Calculated properties

Calculations on an O atom (neighbours Ga at 1.80 Å (which has 2 O), Ga at 1.86 Å (4 O), Zn at 2.04 Å (4 O); 3.03 Å from the defect) at an O vacancy holding one H (charge 0; as H on metal; the missing O was bonded to 2 Ga and 1 Zn; nearest metals Ga at 2.1 Å, Ga at 2.5 Å, Zn at 2.7 Å, Ga at 3.4 Å and In at 3.4 Å) in low-density a-InGaZnO4 model with ρ = 5.24 g·cm⁻³ with LAK on r2SCAN geometries (remark: not checked against measurements; a learned potential made the glass; this form is never the stable one in HSE06) yield a one-third of the trace of the ¹⁷O hyperfine tensor of -56.5 MHz, a principal ¹⁷O hyperfine coupling constant of smallest magnitude of -40.3 MHz, an intermediate-magnitude principal value of the ¹⁷O hyperfine tensor of -41.0 MHz and an oxygen-17 principal hyperfine parameter A of largest magnitude of -88.2 MHz.